Calculated properties

DFT-r2SCAN gives TaTiHfNb3Si4 (Pm) a computed E_gap of 0.00 eV.

HLE17 gives Sn3SSeTe (No. 156) a computed E_gap of 0.26 eV.

DFT-r2SCAN gives TiTa2C2 (No. 71) a computed E_gap of 0.00 eV.

DD-RSH-CAM gives antifluorite Na2S (No. 225) a computed E_gap of 4.59 eV.

DSH gives TiPtSi (No. 216) (at 6 GPa) a computed E_gap of 1.58 eV.

HSE06+D3(BJ) predicts that ordered Cd0.25Hg0.75O (No. 6) (-2% biaxial strain in the (010) plane) has a computed E_gap of 1.62 eV.

DFT-HSE06 predicts that BaSnAs (P21/m) has a computed E_gap of 0.00 eV.

DD-r²SCANH predicts that PbGe3Si2N8 (No. 166) has a computed E_gap of 2.18 eV.

DFT-HSE06 predicts that GeSi2 (No. 74) (+0.5% uniaxial strain along [010]) has a computed E_gap of 1.04 eV.

DFT-HSE06 predicts that La2ScZrP4 (No. 10) (on the lattice of Y2ScZrP4) has a computed E_gap of 0.00 eV.

DD-r²SCANH predicts that ZnTiTeO6 (P312) has a computed E_gap of 4.57 eV.

When VO2 (monoclinic, P21/c) is measured, the band gap is 0.7 eV (low-temperature semiconducting phase). PBEsol+SOC predicts that rutile VO2 (No. 136) has a computed E_gap of 0.00 eV.

DFT-HSE06 gives In2Al3P5 (R3m) a computed E_gap of 1.99 eV.

WC predicts that MgZnTe2 (I-42d) has a computed E_gap of 1.64 eV.

DFT-HSE06 predicts that Zr4AlB7 (No. 187) has a computed E_gap of 0.00 eV.

DFT-PBEsol gives CdZn4O2Te3 (R3m) a computed E_gap of 0.00 eV.